According to B3LYP-D4/C-PCM with 12 explicit outer waters, the aqueous [Ge(C2O4)(OH)2(H2O)2] complex (octahedral, singlet, ligand bound by 2 carboxyl O; ligand, in any protonation state: oxalate) has a d_av(Ge–O_carboxyl) of 1.962 Å, a mean bond length ⟨Ge–OH⟩ of 1.829 Å, a d_avg(Ge–OH₂) of 1.950 Å, a number of hydrogen bonds donated to outer-sphere water molecules of 6 and a no. of H-bonds accepted from outer H₂O of 5.